DFT (LDA) gives FeB-type manganese monoboride (001) (6.2 Å film) (remark: doubtful: it includes the strain energy of another functional's geometry) a surface energy σ of 4.0 J m-2.

RPBE gives disodium sulfide (001) [Pnma, No. 62] (8.3 Å film) (remark: doubtful: it includes the strain energy of another functional's geometry) a surface energy σ of 0.3 J m-2.

In the lab, In (I4/mmm) shows a mean surface energy of 0.63 J/m² (generally measured just below the melting point). WC predicts that the (100) surface of In [I4/mmm] (6.7 Å film) (remark: doubtful: it includes the strain energy of another functional's geometry) has a surface energy σ of 0.5 J m-2.

EAM (force field) predicts that B82-Zr₂Al (112̄0) [P6₃/mmc, No. 194] (4.9 Å film) has a surface energy σ of 1.1 J m-2.